Q: What does LAK on r2SCAN geometries give for an H that isn't a hydroxyl's at an O vacancy holding one H (charge 0; with one electron trapped on metals) in amorphous InGaZnO_x (In/Ga/Zn molar ratio 1/3/2) (remark: not checked against measurements; a learned potential made the glass; such forms are almost never the stable ones; some sites may ionize in a larger cell)?
A: The isotropic ¹H hyperfine coupling (mean over the 6 sites where it's bonded to 1 Ga and 1 Zn) is 75 MHz.